{"compound": "α-cristobalite SiO₂(101) surface with 4.9 single silanol groups per nm²", "system": "band of the antisymmetric C-H stretch of CH3 bonded to C (4 modes per cell) at the reacting site after the step O-H* + SiMe3(NEt2) → O-SiMe2(NEt2)* + CH4, 1.6 nm² cell", "method": "rev-vdW-DF2", "remark": "such values missed their lab check in r2SCAN+rVV10; the product may have lower forms", "harmonic wavenumber (intensity-weighted mean) [cm-1]": 3015}